DFT results

[r2SCAN+rVV10] a shorted capacitor of tetragonal (P4mm) PbTiO3 (001) between Pt(001) electrodes, 13 cation planes thick, ending in TiO2, fcc Pt strained to fit the film, abrupt single-domain model (remark: not checked against measurements; a band edge is near the Fermi level in r2SCAN+rVV10, so carriers may spill into the film): out-of-plane polarization at the film center normalized to the bulk value = 91 %
[r2SCAN+rVV10] MFM capacitor at 0 V (ferroelectric: Pca21 ZrO2 (111), both electrodes: V-terminated VN (111)), 6 cation monolayers, rocksalt VN epitaxially strained to the ferroelectric, atomically sharp interfaces, monodomain, P referenced to the Fm-3m fluorite phase (remark: not checked against measurements; the electrode is strained by up to 6.5%; an electrode reconstructed; the film became distorted at an interface): out-of-plane polarization at the film center normalized to the bulk value = 112 %
[r2SCAN+rVV10] MFM capacitor at 0 V (ferroelectric: Pca21 Hf0.5Zr0.5O2 (001), both electrodes: Si-terminated CoSi2 (001)), 8-cation-layer single-domain film, chemically ordered alloy, fluorite-type CoSi2 electrodes strained to match it, atomically abrupt interfaces, cubic fluorite as the polarization reference (remark: not checked against measurements; the electrode is strained by up to 5.1%): out-of-plane polarization at the film center normalized to the bulk value = 101 %
[r2SCAN+rVV10] (001)-oriented polar orthorhombic Hf0.5Zr0.5O2 (space group Pca2_1) between short-circuited (110)-oriented molybdenum electrodes, 8 cation monolayers, no alloy disorder, single-domain state, abrupt contacts to bcc Mo strained onto the film, P defined relative to centrosymmetric cubic fluorite (remark: not checked against measurements): out-of-plane polarization at the film center normalized to the bulk value = 98 %
[r2SCAN+rVV10] short-circuited metal-ferroelectric-metal capacitor of P4mm BaTiO3(001) with SrO-terminated SrRuO3(001) as the metal, 17 cation planes with TiO2 outermost, ε_biaxial = -2%, SrRuO3 (Pm-3m perovskite) strained to the film's in-plane cell, sharp-interface monodomain model (remark: not checked against measurements; a band edge is near the Fermi level in r2SCAN+rVV10, so carriers may spill into the film): out-of-plane polarization at the film center normalized to the bulk value = 78 %
[r2SCAN+rVV10] wurtzite Al0.67Sc0.33N(0001) capacitor with short-circuited Pt(111) electrodes, 8 cation planes thick, ordered alloy with zigzag chains of the rarer cation, fcc Pt strained to fit the film, abrupt single-domain model, with Al in place of all the outermost cations at its top interface, polarized away from the top interface (remark: not checked against measurements): out-of-plane polarization at the film center normalized to the bulk value = 101 %
[r2SCAN+rVV10] (0001)-oriented wurtzite-type GaN between Ru(0001) electrodes at zero bias, 8 cation planes thick, hcp Ru strained to fit the film, abrupt single-domain model (remark: not checked against measurements): out-of-plane polarization at the film center normalized to the bulk value = 101 %